First-principles data

Compound; Case; Functional; Remark; Principal ⁶⁹Ga hyperfine value (smallest in size) [MHz]; Principal ⁶⁹Ga hyperfine value (middle in size) [MHz]; Principal ⁶⁹Ga hyperfine value (largest in size) [MHz]
gallium nitride; calcium-lithium pair (Ca_{Ga}–Li_{i}), charge +1, spin 1/2, about Cs symmetry, nucleus: Ga with 4 N at 1.93 to 1.95 Å, 4.6 Å from the atom with the most spin, mean of 2 alike; DFT-HSE06; the isotropic part lacks core polarization; 2.49; -7.71; -7.93